Calculated properties

At the LAK on r2SCAN geometries level, an O atom (bonded to 1 Ga and 2 Zn; 2.46 Å from the defect) at an O vacancy holding one H (charge -1; as H on metal; the missing O was bonded to 1 In, 1 Ga and 1 Zn; nearest metals Zn at 1.7 Å, Ga at 1.7 Å, In at 2.3 Å, In at 2.8 Å and Zn at 3.2 Å) in amorphous mixed oxide of indium, gallium and zinc in the atomic proportions 2:1:3 (remark: such values missed their lab check; a learned potential made the glass; it may ionize in a larger cell; metals trap two of the electrons, and in HSE06 such forms are almost never as stable as charge +1; the sign means little, as η is near 1) shows a C_Q (e²qQ/h) of ¹⁷O of -4.24 MHz.
At the r2SCAN + T-matrix level, a B dopant on a Se site (B_Se) in zinc selenide (ZnSe) (charge -1, 2 unpaired electrons) (remark: not checked against measurements; the defect's scattering is probably a little low; a charged defect's resonance can depend on the cell's size; leaves out scattering by the defect's spin or reorientation) shows a frequency of the lowest phonon-scattering resonance, sharp or broad, determined from scattering phase shifts of 2.9 THz.
At the r2SCAN on r2SCAN+rVV10 geometries level, a surface Zn atom (bonded to 4 O; 1.3 Å below the adsorbate-free surface's top heavy atom; one of 2 alike) beside the adsorbed product of the step OH* + H2S → SH* + H2O on hydroxylated wurtzite ZnO(0001), with 5.6 bridging OH per nm² (coverage 0.92 per nm²) (remark: the slab has an unscreened polarization field; the product may have lower forms) shows a Zn Bader charge (ground state) of 1.28 e and a net Bader charge of the core-ionized zinc atom, core-hole charge included of 1.84 e.
According to DD-PBE0 on HSE06 geometries, the Ge–Hf complex (Ge_Al–Hf_Al) in aluminum nitride (AlN) (charge +1, spin 1/2, about C1 symmetry, nucleus: Ge with 4 N at 1.91 to 1.94 Å, part of the defect and with the most spin) (remark: this charge is never the stable one; the isotropic part lacks core polarization) has an isotropic ⁷³Ge hyperfine constant of -119 MHz and an anisotropic ⁷³Ge hyperfine coupling constant b (A∥ = a + 2b) of -9.11 MHz.
At the BEEF-vdW on rev-vdW-DF2 geometries level, an ordered monolayer of the alkyne C8H6 (R-C≡CH → RCC* + ½ H2, R = phenyl) on pristine Ir(111) (3.93 molecules per nm², 2 per cell) (remark: this kind of calculation missed its lab check; such changes were mostly too negative) shows a work function shift relative to the uncoated surface of -2.16 eV.
According to r2SCAN+rVV10, CaTiO3 in the perovskite structure with 4 Nd and 4 Al substituting for Ca and Ti, respectively, per 8 f.u. (one quasi-random cell, stress-free) (remark: not checked against measurements; the perovskite cell's tilts and polarity may come from its cation order) has an E_form from 0.5 perovskite-type CaTiO3 and 0.5 perovskite-type NdAlO3 of 75.5 meV per formula unit.
According to PBEsol on HSE06 geometries, a Cr dopant on a Ti site (Cr_Ti) in tetragonal strontium titanate (charge +1, spin 1/2, about C1 symmetry, nucleus: Ti with 6 O at 1.83 to 2.09 Å, 3.94 Å from the atom with the most spin) (remark: some of the distortion may be the host's own) has a local spin population from Voronoi analysis of 0.004 electrons.
According to PBEsol, the band of the rock of CH3 bonded to Si (mixed with the torsion of OH bonded to Si; the 3rd highest in wavenumber of 3 such; 3 modes per cell) at the reacting site after the step O-H* + SiMe3(NMe2) → O-SiMe3* + HNMe2 on β-Si3N4(0001) with 6.0 OH and 6.0 NH per nm² (1.5 nm² cell) (remark: such values missed their lab check in r2SCAN+rVV10; the product may have lower forms; less sure, as it couples to atoms that were held) has a harmonic vibrational frequency (intensity-weighted average) of 690 cm^-1.
According to harmonic transition-state theory on RPBE//rev-vdW-DF2, the decomposition of SiH3N(CH3)2* to SiH2N(CH3)2* + H* over silicon-terminated TaSi2(10-12) with preadsorbed bromine (7.9 atoms/nm²) (1.53 nm² cell) (remark: the layer has a lower arrangement that the search missed; the surface itself rearranges; the layer rearranges into a higher form than its reference, and a lower one may exist; may include a further rebuilding of the surface; may be too fast, as any rise to the separated fragments isn't counted) has a base-10 logarithm of the reaction probability per incident gas molecule at 300 °C, if not blocked by the layer of -26.8.
At the harmonic transition-state theory on RPBE//rev-vdW-DF2 level, the reaction Al(CH3)3* → Al(CH3)2* + CH3* on Mo(321) precovered with 7.2 Cl per nm² (1.11 nm² cell) (remark: an adsorbed state may be short-lived; the layer rearranges into a higher form than its reference, and a lower one may exist; may be too fast, as any rise to the separated fragments isn't counted; the reactant is unbound in this method, so this means little) shows a log10 of the forward rate coefficient in s⁻¹ at 200 °C of 13.0, a log10 of the forward rate coefficient in s⁻¹ at 300 °C of 13.1 and a log10 of the forward rate coefficient in s⁻¹ at 400 °C of 13.1.
At the harmonic transition-state theory on RPBE//rev-vdW-DF2 level, the reaction CuCl* + Si(CH3)3* → Cu* + SiCl(CH3)3* on Cu(111) (remark: the path's real top is probably higher; only an estimate, as no saddle converged) shows a log10(kf/s⁻¹) at 200 °C, per site at unit coverages of -9.2, a log10(kf/s⁻¹) at 300 °C, per site at unit coverages of -5.5, a log10(kf/s⁻¹) at 400 °C, per site at unit coverages of -2.9 and a log₁₀(k_−1/s⁻¹), reverse step, per site with θ = 1 for each reacting adsorbate, T = 300 °C of -8.0.
According to G0W0@ωB97X-D3(BJ)//ωB97X-D3(BJ), gaseous ZnMe(hfac) (name: (hexafluoroacetylacetonato)(methyl)zinc) (remark: not checked against measurements) has a binding energy of occupied level 8 counted down from the HOMO, degenerate levels counted once of 15.4 eV, a binding energy of occupied level 9 counted down from the HOMO, degenerate levels counted once of 15.7 eV, a binding energy of occupied level 10 counted down from the HOMO, degenerate levels counted once of 16.2 eV, a binding energy of occupied level 11 counted down from the HOMO, degenerate levels counted once of 16.2 eV, a binding energy of occupied level 12 counted down from the HOMO, degenerate levels counted once of 16.6 eV and a binding energy of occupied level 13 counted down from the HOMO, degenerate levels counted once of 17.0 eV.
At the PBEsol on r2SCAN geometries level, Ir-site La in amorphous Ir45Ta55 (mean over sites) (remark: not checked against measurements; a learned potential made the glass; only 2 sites gave a value) shows a substitution energy with bulk La and bulk Ir as reference states of 3.58 eV.
At the transition-state theory with Eckart tunneling on ωB97M-V//ωB97X-D3(BJ) level, the gas-phase ligand exchange Rh(EtCp)(chd) + Al(CH3)3 → Rh(CH3)(chd) + Al(EtCp)(CH3)2 (chd: 1,3-cyclohexadiene) (remark: not checked against measurements; in ωB97M-V at 300 °C it's limited by the products' separation, so only an upper bound) shows a log₁₀ reaction probability per collision (100 °C, high-pressure limit) of -24.7, a log₁₀ reaction probability per collision (200 °C, high-pressure limit) of -19.1, a log₁₀ reaction probability per collision (300 °C, high-pressure limit) of -15.5 and a log₁₀ reaction probability per collision (400 °C, high-pressure limit) of -12.9.
According to r2SCAN+rVV10, the band of the bend of OH bonded to Si (mixed with the Si-O stretch of OH bonded to Si; motion of the slab's own bonds; one mode per cell) at the reacting site after the step O-HfBr3* + H → O-HfBr2* + HBr (earlier: HfBr4 binds at O-H and loses Br as HBr) on SiO2(101) (α-cristobalite, 4.9 single silanols/nm²) (1.6 nm² cell) (remark: not checked against measurements; the product may have lower forms) has an absolute IR intensity A per cell (E-field perpendicular to the surface) of 18 km/mol.
According to r2SCAN-D4//ωB97X-D3(BJ), the gas-phase ligand exchange SiH2Cl2 + Si(CH3)3(N(CH3)2) → SiHCl2N(CH3)2 + SiH(CH3)3 (remark: not checked against measurements) has a molar reaction enthalpy ΔrH at T = 298 K of -21.5 kJ mol⁻¹.
According to r²SCAN, vacancy-mediated migration of Cr in hexagonal vanadium aluminum carbide (V2AlC) [P6_3/mmc, hexagonal] (on Al's site, paired with a vacancy of Al) has a Cr magnetic moment at the saddle point of 3.15 μB, a relaxation volume ΔV_rel at the transition state of 1.2 Å^3, a d_min(Cr-V) at the TS of 2.45 Å and a d_min(Cr-Al) at the TS of 2.50 Å.
According to PBEsol, a single Nb adatom at a close-packed step of Ta(110) (remark: the same calculation in r2SCAN+rVV10 missed its lab check on barriers) has a migration barrier on the upper terrace, by hopping of 0.403 eV, a ledge diffusion barrier, hopping at the foot of the step of 0.474 eV, an E_hop for descent over the step (from the upper edge) of 1.986 eV, an Ehrlich-Schwoebel (ES) barrier, hopping mechanism, as descent saddle minus terrace saddle of 1.410 eV, an energy barrier for an adatom at the upper step edge to descend by exchange with a step-edge atom of 0.394 eV and an Ehrlich-Schwoebel (ES) barrier, exchange mechanism, as descent saddle minus terrace saddle of -0.182 eV.
According to LAK with a full core hole on r2SCAN geometries, an O atom (neighbours In at 2.05 Å (which has 6 O), In at 2.10 Å (5 O), In at 2.10 Å (5 O); 2.07 Å from the defect) at an O vacancy (charge +2; the missing O was bonded to 3 In; nearest metals In at 1.8 Å, In at 2.4 Å, In at 2.5 Å, In at 3.2 Å and In at 3.3 Å) in amorphous mixed oxide of indium, gallium and zinc in the atomic proportions 10:1:1 (1 eV broadening, energy scale calibrated to ZnO's measured peak) (remark: not checked against measurements; a learned potential made the glass) has an O K-edge absorption cross section at the 1st of 6 peaks of 0.81 Mb, a maximum cross-section σ_max of O K-edge absorption peak 2 of 6 of 0.79 Mb, an O K-edge XANES peak cross-section (peak 3 of 6) of 0.53 Mb, a cross section at the 4th of 6 maxima in the O K-edge XANES of 0.52 Mb, a cross section at the 5th of 6 maxima in the O K-edge XANES of 0.52 Mb and a cross section at the 6th of 6 maxima in the O K-edge XANES of 0.53 Mb.
According to PBE0-D3(BJ)//ωB97X-D3(BJ), the gas-phase oxidative addition W(CO)5 + PH3 → WH(PH2)(CO)5 (remark: the same calculation in ωB97M-V missed its lab check on transition metals' reaction enthalpies; a species has a lower, rearranged form) has a molar reaction enthalpy ΔrH at T = 298 K of -45.7 kJ mol⁻¹.
According to r2SCAN+rVV10, Si2H6 on the Ti-ended clean TiN(111) slab (coverage 1.08 per nm², intact) (remark: the slab's magnetism is unchecked; the slab's magnetism is probably much exaggerated; at best metastable, as a reacted form is lower in r2SCAN+rVV10) has a ΔΦ_ads of -0.25 eV and an adsorbate spin magnetic moment from Hirshfeld partitioning (absolute value) of 0.09 μB.
According to LAK with a full core hole on r2SCAN geometries, an O atom (neighbours Ga at 1.87 Å (which has 4 O), In at 2.00 Å (4 O), In at 2.25 Å (5 O); 2.16 Å from the defect) at an O vacancy (charge +2; the missing O was bonded to 3 In and 1 Ga; nearest metals In at 2.3 Å, Ga at 2.4 Å, In at 2.6 Å, In at 2.8 Å and In at 3.8 Å) in amorphous In-Ga oxide (In:Ga = 1:1) (1 eV broadening, energy scale calibrated to ZnO's measured peak) (remark: such values missed their lab check; a learned potential made the glass) has a photon energy of the 5th of 5 absorption maxima at the oxygen K edge of 546.3 eV.
According to ωB97X-D3(BJ), the transition state of the gas-phase abstraction Mo(PhMe)2 + CH3 → Mo(cyclo[C(CH2)CHCHCHCHCH])(PhMe) + CH4 (doublet path) has an imag. freq. (abs. value) of 1830 cm^-1, a Hirshfeld fragment charge (first reactant) of 0.02 e and an excess of spin-up over spin-down electrons on the first reactant's atoms of 0.49.
According to r2SCAN+rVV10, α-PbO2-type TiO2 with 1 S for O in 16 formula units (stress-free) (remark: this method missed its lab check; the rutile cell can't hold a distortion that may lower it; these methods wrongly put other TiO2 phases below rutile; the α-PbO2-type cell's phonons weren't tested) has an energy difference ΔE relative to the rutile structure of -14.0 meV per formula unit.
According to rev-vdW-DF2, HCN adsorbed on Al/Co-terminated CoAl(110) precovered with 14.3 Al per nm² (0.91 nm² cell) has a shortest C-Al distance (adsorbate C, surface Al) of 1.97 Å, a shortest N-Al distance (adsorbate N, surface Al) of 1.91 Å, an intra-adsorbate C–H bond length of 1.10 Å and an intra-adsorbate C–N bond length of 1.44 Å.
At the DD-PBE0 on r2SCAN geometries level, Mo_i in amorphous La2O3 (charge +1, mean over cells) (remark: not checked against measurements; a learned potential made the glass; a saddle is unconfirmed; a lower path may be missing) shows a barrier for 10 Å migration out of its deepest site of 3.04 eV.
At the PBEsol level, the band of the Si-H stretch of SiH bonded to three Si (the higher in wavenumber of 2 such; one mode per cell) at the reacting site after the step SiH3CH3(g) → SiH3* + CH3* (at two bonded surface atoms (bare Si and bare Si)) on otherwise H-covered Si(110) (1.3 nm² cell) (remark: the product may have lower forms) shows a bond length averaged over the stretching bonds of 1.505 Å.
According to r²SCAN, the Ga–Ge complex (Ga_Zr–Ge_Zr) in m-zirconia (in its lowest form at each charge) (remark: not checked against measurements) has a relaxation volume in charge state -1 with the Fermi level at the valence band maximum of -2.6 Å^3, a relaxation volume in charge state -1 with the Fermi level at the conduction band minimum of -2.7 Å^3, a ∂E^f/∂ε_biax, (001) plane, tensile ε > 0, q = -1, EF = VBM of 251 meV/% and a dE^f/dε under [100] uniaxial tension, charge state -1, EF = EV of -2 meV/%.
According to TASK on r2SCAN geometries, Ge_Ti-doped TiO2 anatase (I41/amd) at 1.56% Ti-site occupancy (4.6×10^20 cm^-3) (periodic array of neutral dopants, at the undoped r2SCAN lattice, no spin-orbit coupling) (remark: not checked against measurements) has a conduction electron group velocity as a fraction of the undoped band's at the filling level for one electron per dopant atom, corrected for folding by the dopant superlattice of 0.98, a spectral weight of the unfolded conduction band at the hypothetical EF for n = N_dopant of 97 %, a Ge character of the conduction band at the Fermi level corresponding to one electron per dopant of 0.0 % and a percentage contribution of the replaced atom to the undoped conduction band, at the level it would fill to if each dopant gave one electron of 1.5 %.
According to DD-r2SCAN, the H–O complex (H_i–O_i) in β-gallium oxide [C2/m, monoclinic] (net spin 1 μB at charge 0 and 0 μB at charge -1, in a metastable form at charge -1) (remark: one charge is never the lowest (negative U); such values missed their lab check) has a Franck–Condon energy EFC in final charge state 0, from the ground-state geometry of initial charge state -1 of 1.90 eV, a Huang–Rhys factor on the q = 0 potential energy surface, starting from the q = -1 structure of 55, an effective mode energy in charge state 0, one-dimensional 0/-1 configuration coordinate of 31 meV, a Franck–Condon energy EFC in final charge state -1, from the ground-state geometry of initial charge state 0 of 2.20 eV, a Huang–Rhys factor on the q = -1 potential energy surface, starting from the q = 0 structure of 55 and an effective mode energy in charge state -1, one-dimensional 0/-1 configuration coordinate of 37 meV.
According to HSE06, Ru on Al's site in Al4Sb3As [P-43m] (an ordered alloy) has a max. stable charge state q of 1 e and a lowest stable charge state q of -1 e.
According to HSE06, the Sr–vacancy complex (Sr_Hf–V_O) in HZO (HfZrO4) [Pc, monoclinic] (polar orthorhombic phase, Hf and Zr in alternate (001) planes, charge +1, spin 1/2, on the O site with 2 Hf and 1 Zr at a mean 2.11 Å, about C1 symmetry, nucleus: Zr with 7 O at 2.07 to 2.26 Å, 2.07 Å from the atom with the most spin) (remark: this charge is never the stable one; the isotropic part lacks core polarization) has a Zr-91 spin-dipolar hyperfine constant A_dip (A∥ = A_iso + 2A_dip) of -0.73 MHz.